First-principles data

When ruthenarsenite (ruthenium arsenide) is calculated with DFT (PBEsol), the mass per unit volume is 9.82 g/cm³ and the DOS at EF is 0.74 per eV per atom.
We ran DFT (PBEsol) on Li2IrPd in R-3m and found that its electron-phonon resistivity at 300 K is 5.9 micro-ohm cm.
When BaSmO(BO₃) in P6̄m2 is calculated with DFT (PBEsol) (remark: 4f moments left out), the magnetic moment is 0.00 μB per atom.
When sodium aluminum molybdate (NaAlMo₂O₈) in P3̄m1 is calculated with DFT (r2SCAN), the mass per unit volume is 3.68 g/cm³, the decomposition energy (negative if stable) is 7 meV/atom and the cohesive energy is 5.62 eV atom⁻¹. Measurements on NaAlMo2O8 (monoclinic, C2/c) find a density of 3.638 g/cm³ (theoretical density from crystal structure).